Simulation summary

crystal & functional & remark & transition-state energy relative to the separately adsorbed reactants [eV] \\
\hline
the reaction Ir(CH2CHCH2)2* + H* → Ir(CH2CHCH2)* + CH3CHCH2* on Ir(100) & RPBE//rev-vdW-DF2 & only an estimate, as no saddle converged & 1.37 \\
reaction CHC(O)O* + O* → CC(O)O* + OH* on the Rh(100) surface & RPBE//rev-vdW-DF2 & - & 0.84 \\